Calculated properties

gaseous BMe3(OH2)⁻, doublet, in loosely held pieces, anion of: aquatrimethylboron; ωB97X-D3(BJ) (remark: the ion is at best metastable); Hirshfeld charge on B: 0.02 e; Hirshfeld spin population on the B atom: 0.03
gaseous BCl(OtBu)⁻, singlet, in loosely held pieces, anion of: (tert-butoxo)chloroboron; ωB97X-D3(BJ); Hirshfeld charge on B: -0.11 e; Hirshfeld charge on Cl: -0.76 e
gaseous BMe(OH)⁺, singlet, cation of: hydroxo(methyl)boron; ωB97X-D3(BJ); Hirshfeld charge on B: 0.57 e; methyl ligand Hirshfeld charge q(Me): 0.24 e; Hirshfeld charge on the OH ligand: 0.19 e
gaseous BMe2(NHMe), name: dimethyl(methylamino)borane; ωB97X-D3(BJ); Hirshfeld charge on B: 0.17 e; Hirshfeld charge per methyl ligand: -0.08 e; Hirshfeld charge on the methylamido ligand: -0.01 e
gaseous BO2, name: boron dioxide; ωB97X-D3(BJ); Hirshfeld charge on B: 0.41 e; Hirshfeld charge per O atom: -0.20 e; Hirshfeld spin population on the B atom: -0.05; Hirshfeld N_α − N_β for each O atom: 0.53
gaseous BF3(PMe3), name: trifluoro(trimethylphosphine)boron; ωB97X-D3(BJ); Hirshfeld charge on B: 0.16 e; Hirshfeld charge per F atom: -0.22 e; Hirshfeld charge on the trimethylphosphine ligand: 0.50 e
gaseous BH2(iPr)⁺, doublet, cation of: isopropylborane; ωB97X-D3(BJ); Hirshfeld charge on B: 0.21 e; Hirshfeld charge on each terminal H atom bonded to the central B: -0.01 e; Hirshfeld partial charge of the i-Pr group: 0.80 e; Hirshfeld spin population on the B atom: 0.22; spin population (Hirshfeld) of each terminal hydrogen attached to the central boron: 0.01; Hirshfeld spin population on the isopropyl ligand: 0.74
gaseous BCl(OtBu)⁺, singlet, cation of: (tert-butoxo)chloroboron; ωB97X-D3(BJ); Hirshfeld charge on B: 0.46 e; Hirshfeld charge on Cl: 0.18 e; OtBu Hirshfeld charge: 0.36 e
gaseous BBrI⁻, singlet, anion of: bromoiodoboron; ωB97X-D3(BJ); Hirshfeld charge on B: -0.29 e; Hirshfeld charge on Br: -0.31 e; Hirshfeld charge on I: -0.41 e
gaseous BCl⁻, doublet, anion of: boron monochloride; ωB97X-D3(BJ) (remark: more diffuse functions might bind the anion more; the ion is at best metastable); Hirshfeld charge on B: -0.65 e; Hirshfeld charge on Cl: -0.35 e; Hirshfeld spin population on the B atom: 0.86; Hirshfeld spin population on the Cl atom: 0.14
gaseous BCl2(Me-amd)⁻, doublet, anion of: dichloro(N,N'-dimethylacetamidinato)borane; ωB97X-D3(BJ); Hirshfeld charge on B: 0.11 e; least positive Hirshfeld partial charge among the chlorine atoms: -0.27 e; maximum Hirshfeld partial charge among the Cl atoms: -0.25 e; Hirshfeld charge on the N,N'-dimethylacetamidinato ligand: -0.58 e; Hirshfeld spin population on the B atom: 0.03; Hirshfeld N_α − N_β for each Cl atom: 0.01
gaseous BCl3(thf)⁻, doublet, rearranged, anion of: trichloro(tetrahydrofuran)boron; ωB97X-D3(BJ); Hirshfeld charge on B: 0.10 e; least positive Hirshfeld partial charge among the chlorine atoms: -0.28 e; maximum Hirshfeld partial charge among the Cl atoms: -0.26 e; Hirshfeld spin population on the B atom: 0.00; Hirshfeld N_α − N_β for each Cl atom: 0.00
gaseous BHCl⁺, singlet, cation of: chlorohydridoboron; ωB97X-D3(BJ); Hirshfeld charge on B: 0.56 e; Hirshfeld charge on H: 0.09 e; Hirshfeld charge on Cl: 0.34 e
gaseous BHMe2, name: dimethylborane; ωB97X-D3(BJ); Hirshfeld charge on B: 0.18 e; Hirshfeld charge q of the H atom bonded only to the central B: -0.06 e; Hirshfeld charge per methyl ligand: -0.06 e
gaseous BH(NMe3), name: hydrido(trimethylamine)boron; ωB97X-D3(BJ) (remark: a ground state's spin is unsure); Hirshfeld charge on B: -0.27 e; Hirshfeld charge q of the H atom bonded only to the central B: -0.11 e; Hirshfeld charge on the trimethylamine ligand: 0.38 e
gaseous BH(OMe)⁻, singlet, anion of: hydrido(methoxo)boron; ωB97X-D3(BJ); Hirshfeld charge on B: -0.48 e; Hirshfeld charge q of the H atom bonded only to the central B: -0.16 e; methoxy group Hirshfeld charge q(OMe): -0.36 e
gaseous BCl(NEtMe)⁺, singlet, cation of: chloro(ethylmethylamido)boron; ωB97X-D3(BJ); Hirshfeld charge on B: 0.38 e; Hirshfeld charge on Cl: 0.19 e; Hirshfeld charge on the NEtMe ligand: 0.42 e
gaseous BCl2(NMe2), name: dichloro(dimethylamino)borane; ωB97X-D3(BJ); Hirshfeld charge on B: 0.17 e; Hirshfeld charge per Cl atom: -0.09 e; Hirshfeld partial charge of the N(CH3)2 ligand: 0.01 e
gaseous BH2(OEt)⁺, doublet, cation of: ethoxyborane; ωB97X-D3(BJ); Hirshfeld charge on B: 0.37 e; Hirshfeld charge on each terminal H atom bonded to the central B: 0.09 e; sum of Hirshfeld atomic charges over the ethoxo ligand: 0.46 e; Hirshfeld spin population on the B atom: 0.11; spin population (Hirshfeld) of each terminal hydrogen attached to the central boron: 0.17; Hirshfeld spin population of the ethoxide ligand: 0.55
gaseous B(GeH3)Cl2⁺, doublet, cation of: dichloro(germyl)borane; ωB97X-D3(BJ); Hirshfeld charge on B: 0.20 e; Hirshfeld charge on the germyl ligand: 0.48 e; Hirshfeld charge per Cl atom: 0.16 e; Hirshfeld spin population on the B atom: 0.28; Hirshfeld spin population on the germyl ligand: 0.41; Hirshfeld N_α − N_β for each Cl atom: 0.15
gaseous BH3(PMe3), name: trihydrido(trimethylphosphine)boron; ωB97X-D3(BJ); Hirshfeld charge on B: -0.18 e; Hirshfeld charge on each terminal H atom bonded to the central B: -0.09 e; Hirshfeld charge on the trimethylphosphine ligand: 0.44 e
gaseous BMe(OMe), name: methoxo(methyl)boron; ωB97X-D3(BJ); Hirshfeld charge on B: 0.13 e; methyl ligand Hirshfeld charge q(Me): -0.06 e; methoxy group Hirshfeld charge q(OMe): -0.07 e; Hirshfeld spin population on the B atom: 0.73; CH3 spin population (Hirshfeld): 0.13; Hirshfeld spin density on the methoxy group: 0.14
gaseous B(NMe2)⁺, doublet, cation of: (dimethylamido)boron; ωB97X-D3(BJ); Hirshfeld charge on B: 0.56 e; Hirshfeld partial charge of the N(CH3)2 ligand: 0.44 e; Hirshfeld spin population on the B atom: 0.96; Hirshfeld spin pop. on NMe2: 0.04